Simulation summary

Formula & Symmetry & System & Theory & Remark & Result \\
\hline
LiInSe2 & R-3m & (10-10) surface, 11.2 Å film & PBEsol & - & E$_{vac}$ − E$_{F}$ 5.30 eV \\
orthorhombic Al$_{5}$Sb$_{3}$Se$_{3}$ & Pmm2 & Cd atom occupying an Al lattice site (next to 3 Sb and 1 Se), 1/20 substitution & r2SCAN & - & calculated max. energy gap near E$_{F}$ 0.965 eV; calculated HOMO-LUMO energy gap ΔE$_{HL}$ 0.000 eV \\
AlB2-type HfB$_{2}$ & P6/mmm & Br atom occupying a B lattice site, 1/16 substitution & WC & doubtful: the cell, or its vacuum, may be too small for this result & DOS near E$_{F}$ (about ±0.4 eV) 0.199 states/eV per atom \\
tetragonal HfTi$_{4}$NbN$_{6}$ & P4mm & Pb atom occupying a Hf lattice site, 1/4 substitution & r2SCAN & - & average distance from the dopant site to its 6 nearest neighbors 2.701 angstrom; change in average atomic volume 8.315 % \\
rhombohedral Ca$_{3}$CoMnO$_{6}$ & R$\bar{3}$c & - & mBJ & - & largest on-site spin moment 2.736 μ_B \\
monoclinic Sr$_{2}$Rh$_{2}$Ga$_{3}$ & C2/m & Ru atom occupying a Rh lattice site, 1/8 substitution & GAM & doubtful: it includes the strain energy of another functional's geometry & energy of substitution 1.16 eV \\
hP12-WB$_{2}$ & - & Te atom occupying a B lattice site (site 2 of 3), 1/32 substitution & PBEsol & - & DOS near E$_{F}$ (about ±0.4 eV) 0.306 states/eV per atom \\
Ba$_{3}$SnCl$_{2}$ & - & thin film exposing the (010) face, ~10 Å thick, indexed on the ordered crystal's axes, outermost Ba replaced by Pb & BLYP & - & DOS near E$_{F}$ (about ±0.2 eV) 0.302 states/eV per atom \\
W4MoC5 & P-6m2 & Ti substituting for W (site 1 of 2), 1 in 16 & r²SCAN+SOC & - & DOS near E$_{F}$ (about ±0.4 eV) 0.233 states/eV per atom \\
tetragonal CrMn$_{2}$Al & P4/mmm & - & r²SCAN+rVV10 & doubtful & DOS near E$_{F}$ (about ±0.4 eV) 0.669 states/eV per atom; spin polarisation of the electronic states near the Fermi level -31.81 %; largest on-site spin moment 3.671 μ_B \\
tetragonal Zr$_{2}$TiZn$_{3}$ & P4/mmm & (101) facet, 12.2-Å-thick slab & PBEsol & - & DOS near E$_{F}$ (about ±0.2 eV) 0.933 states/eV per atom \\
rhombohedral YZnAsO & R$\bar{3}$m & (11$\bar{2}$0) facet, 7.8-Å-thick slab & SevenNet-0 (machine-learned potential) & - & surface energy γ 0.66 J/m2 \\
Cu2HgGeSSe3 & Cm & - & HSE06 & - & electron effective mass m* 0.08 mₑ \\
cadmoselite (CdSe) & - & Ga atom occupying a Cd lattice site, 1/18 substitution & r2SCAN & doubtful: the k-mesh, or the interpolation on it, may be too coarse & average distance from the dopant site to its 4 nearest neighbors 2.534 angstrom \\
trigonal Zr$_{5}$Te$_{6}$ & P$\bar{3}$m1 & Mg atom occupying a Zr lattice site (site 1 of 4), 1/15 substitution & LDA & doubtful: it includes the strain energy of another functional's geometry & energy of substitution 2.18 eV \\
rhombohedral Sc$_{3}$Zn$_{8}$Al & R3m & Sn atom occupying an Al lattice site, 1/4 substitution & HSE06 & - & DOS near E$_{F}$ (about ±0.4 eV) 0.514 states/eV per atom \\
triclinic GeAsF$_{5}$ & P1 & - & r²SCAN+rVV10 & - & volume per atom 15.1 Å³ per atom \\
triclinic Ag$_{3}$Zn$_{4}$Al$_{4}$ & P$\bar{1}$ & neutral Zn-on-Al antisite (next to 4 Ag, 3 Al and 5 Zn), 33-atom supercell, referenced to the pure elements & HSE06 & doubtful: it includes the strain energy of another functional's geometry & E$_{form}$ -0.05 eV \\
cubic CaSiO$_{3}$ perovskite & - & Co atom occupying a Ca lattice site, 25% Co doping & TASK & - & net spin magnetic moment per cell 3 μ_B \\
L12 VCo$_{3}$ & - & (311) facet, 4.2-Å-thick slab & r2SCAN & doubtful & calculated VBM–CBM gap 0.00 eV \\
orthorhombic GaAl$_{4}$N$_{5}$ & Immm & (001) facet, 21.7-Å-thick slab & r2SCAN & - & electron affinity (EA) 3.13 eV \\
Z-phase NbCrN & - & P atom occupying a N lattice site, 1/8 substitution & HSE06 & - & energy of substitution 4.27 eV \\
rhombohedral CsScTl$_{2}$Cl$_{6}$ & R3 & neutral missing Cl atom (site 2 of 2), periodic cell with 30 atoms & HISS & - & net spin magnetic moment per cell 1 μ_B \\
trigonal In$_{8}$P$_{3}$As$_{5}$ & P3m1 & neutral missing As atom (site 2 of 5), 48-atom supercell, referenced to the pure elements & HSE06 & doubtful: it includes the strain energy of another functional's geometry & E$_{form}$ 3.01 eV \\
rhombohedral AgNi$_{2}$AsO$_{6}$ & R3 & neutral interstitial As, periodic cell with 40 atoms & PBEsol+DMFT & - & largest persistent d-electron local moment in the paramagnet 1.891 μ_B; largest instantaneous d-electron local moment 1.925 μ_B \\
monoclinic Hf$_{4}$Zr$_{4}$CN$_{7}$ & Cm & neutral missing Zr atom (site 3 of 4), periodic cell with 48 atoms & r2SCAN & - & DOS near E$_{F}$ (about ±0.4 eV) 0.242 states/eV per atom \\
monoclinic CdZn$_{7}$S$_{6}$Te$_{2}$ & Cm & Bi atom occupying a Te lattice site (next to 1 Cd and 3 Zn), 1/4 substitution & OFR2 & - & calculated HOMO-LUMO energy gap ΔE$_{HL}$ 0.000 eV \\
monoclinic MgZn$_{3}$Mo$_{4}$O$_{16}$ & C2 & - & PBEsol & - & electron effective mass m* 1.28 mₑ \\
HfVS$_{2}$Se$_{2}$ & - & ultrathin sheet & HSE06 & - & DOS near E$_{F}$ (about ±0.4 eV) 0.084 states/eV per atom; spin polarisation of the electronic states near the Fermi level 34.87 %; largest on-site spin moment 1.320 μ_B \\
orthorhombic Nb$_{6}$Mn$_{5}$Ru & Immm & - & PET-OMat-S (machine-learned potential) & - & volume per atom 14.8 Å³ per atom \\
tetragonal In$_{2}$AlPSb$_{2}$ & I$\bar{4}$m2 & - & PET-OMat-S (machine-learned potential) & - & lowest optical-branch frequency at the BZ center (negative for an imaginary mode) 46.11 cm-1 \\
tetragonal BaPbCl$_{4}$ & P4/mmm & (101) facet, 4.1-Å-thick slab & HSE06 & - & ionization potential (IP) 7.63 eV \\